First-principles data

Calculations on the (110) surface of scandium zirconium nitride ScZrN2 (P4/mmm) (sites: 1) with RPA, on RPBE's structures yield an adsorption energy of H in the RPA of 0.12 eV, an adsorption energy of Cl in the RPA of -2.08 eV and an adsorption energy of H less that of Cl in the RPA of 2.20 eV. With r2SCAN, we obtain for Gd4SiS3 (I4/mmm) a volume of 22.9 Å³/atom. With the study of a defect (r2SCAN, against HSE06's band edges), we obtain for interstitial O in BeGeN2 (Pna21) a defect's formation energy in mid-gap, under the growth that favours it of 6.70 eV and an interstitial's formation energy in mid-gap, from its element of 2.26 eV. Calculations on CaBi2Ta2O9 (calcium bismuth tantalate) (Cmc21) with r2SCAN yield a density of 8.55 g/cm³, an energy above competing phases of -25 meV/atom and a cohesive energy of 6.04 eV/atom. With r2SCAN+rVV10, we obtain for the yttrium germanide YGe3 (Cmcm) a volume of 20.4 Å³/atom. Calculations on the (017) surface of PdPt4 intermetallic (Immm) with r2SCAN yield a surface energy of 1.74 J/m2. With HSE06, we obtain for RbCdNO3Cl2 (P63/mmc) a computed least direct gap of 5.11 eV. With r2SCAN+U, we obtain for the (10-10) surface of Mn2Ni6PbTe3O18 (P63/m) a surface energy of 1.14 J/m2.